Simulation summary

| Formula | Space group | System | Functional | Result |
|---|---|---|---|---|
| Be$_2$Zn$_5$S$_7$ | R3m, #160 | +2% biaxial strain in the (0001) plane | HSE06 | unit cell dimension a 3.793 Å; c 63.66 Å; crystal density 3.575 g/cc; average nearest-neighbor distance 2.263 Å; shortest bond length from S to its first coordination sphere 2.089 Å; longest S bond length in the first coordination shell 2.345 Å |
| PbSe$_3$ | P2$_1$/m, #11 | - | r2SCAN+rVV10 | unit cell dimension a 6.073 Å; unit-cell parameter b 4.200 Å; c 9.643 Å; crystal density 6.224 g/cc; average nearest-neighbor distance 2.530 Å; lattice parameter β (conventional cell) 105.6 ° |